Computed values

[PBEsol on HSE06 geometries] 4H-SiC (space group No. 186), substitutional Hg on the Si site, 4H polytype, charge 0, spin 1, on the hexagonal site of Si, about Cs symmetry, nucleus: C with 3 Si at 1.84 to 1.85 Å and 1 Hg at 2.21 Å, with the most spin: ¹³C Fermi contact term a = 11.5 MHz, dipolar ¹³C hyperfine coupling constant T (A∥ = a_iso + 2T) = 14.4 MHz, atomic spin population (Voronoi partitioning) = 0.325 electrons
[PBEsol on HSE06 geometries] cubic diamond (C), complex formed by a substitutional N dopant and a substitutional Sn dopant, charge 0, spin 1/2, about Cs symmetry, nucleus: C with 4 C at 1.49 to 1.56 Å, 1.49 Å from the atom with the most spin, mean of 2 alike: ¹³C Fermi contact term a = -17.9 MHz, dipolar ¹³C hyperfine coupling constant T (A∥ = a_iso + 2T) = 1.31 MHz, atomic spin population (Voronoi partitioning) = 0.008 electrons